DFT results

hexagonal WMoS₂Te₂ (P6̄m2) was studied in optB88-vdW, where its calculated HOMO-LUMO gap equals 0.036 eV. Within r²SCANh, the neutral Hᵢ defect in tetragonal CaPbMo₂O₈ (I4̄) (24-site supercell) is found to have a calculated HOMO-LUMO gap of 1.792 eV, a net μ_spin per cell of 1 Bohr magnetons and a largest on-site spin moment of 0.427 Bohr magnetons. Within PBEsol+D3(BJ), rhombohedral Al₂NP (R3m) (biaxially strained by +0.75% in the ordered crystal's own (0001) plane) is found to have a calculated HOMO-LUMO gap of 0.000 eV. Within LAK, the neutral Inᵢ defect in trigonal ordered InAs₀.₅Sb₀.₅ (P3m1) (36-site supercell) is found to have a calculated HOMO-LUMO gap of 0.000 eV. trigonal Cd₄Hg₂STe₅ (P3m1) was studied in HSEsol, where its calculated HOMO-LUMO gap equals 0.181 eV. cubic Li₃SbTe₄ (P4̄3m) was studied in PBE0@PBE, where its calculated HOMO-LUMO gap equals 2.263 eV. Within r²SCAN, Sn substituting for Ga (site 4 of 6) in Ga6AsSb5 (Cm) (1 in 18) is found to have a calculated HOMO-LUMO gap of 0.000 eV. The neutral v_Ta defect in orthorhombic ordered Ta₀.₅Nb₀.₅P (Imm2) (36-site supercell) was studied in rev-vdW-DF2, where its calculated HOMO-LUMO gap equals 0.000 eV. Within HSE06@PBE, the N_O defect (site 1 of 5) in orthorhombic TaNbO₅ (Pmc2₁) (5% N substitution) is found to have a calculated HOMO-LUMO gap of 2.569 eV, a net μ_spin per cell of 1 Bohr magnetons and a largest on-site spin moment of 0.267 Bohr magnetons. Within HSE06, the Au_Zn defect in monoclinic Mg₂ZnO₃ (P2/m) (1 in every 8 substituted) is found to have a calculated HOMO-LUMO gap of 1.644 eV, a net μ_spin per cell of 1 Bohr magnetons and a largest on-site spin moment of 0.490 Bohr magnetons. Sb substituting for Sn (next to 6 S) in Sn2S3Se (R-3m) (25% Sb) was studied in r²SCAN, where its calculated HOMO-LUMO gap equals 0.000 eV. Within PBE, the neutral v_Ge defect (site 4 of 5) in triclinic Ge₅Si₇ (P1) (24-site supercell) is found to have a calculated HOMO-LUMO gap of 0.000 eV. Within r²SCANh, a neutral Ga-on-As antisite in GaAlPAs (Pmm2) (32-atom cell) is found to have a calculated HOMO-LUMO gap of 0.000 eV. Within PBE+D3(BJ), the neutral v_Ni defect in rhombohedral NiBrI (R3m) (24-site supercell) (remark: doubtful: the moment doesn't fit the electron count, so bands are partly filled on this k-mesh) is found to have a calculated HOMO-LUMO gap of 0.000 eV. Within PBEsol, Zn substituting for Ga (site 1 of 2) in Ga2AlSb3 (P3m1) (25% Zn) is found to have a calculated HOMO-LUMO gap of 0.000 eV. Within HSE06, the neutral v_Se defect (site 1 of 2) in monoclinic SnPb₅S₄Se₂ (P2/m) (24-site supercell) is found to have a calculated HOMO-LUMO gap of 0.000 eV.